DFT results

transition-state theory on optB88-vdW//r2SCAN+rVV10 gives the reaction Ru(tmm)(CO)3 → C7H5O3Ru* + H* (by C-H scission; Ru(tmm)(CO)3 = tricarbonyl(trimethylenemethane)ruthenium) at a full inhibitor layer of (3-aminopropyl)triethoxysilane (bound by APTES → SiC9H22NO3* + ½ H2; 1.3 per nm²) on clean (0001) surface of ruthenium (surface cell area 1.57 nm², p = 10 Pa) (remark: not checked against measurements; with estimated vibrations) an Arrhenius activation energy for reaction from the adsorbed state (250 °C) of 0.55 eV, a log10 of the rate constant from the adsorbed state in s⁻¹ at 250 °C of 7.1, a base-10 logarithm of the reverse rate coefficient in s⁻¹ at 250 °C of 6.3 and a log10 of the reaction probability per surface collision at 250 °C of -4.3.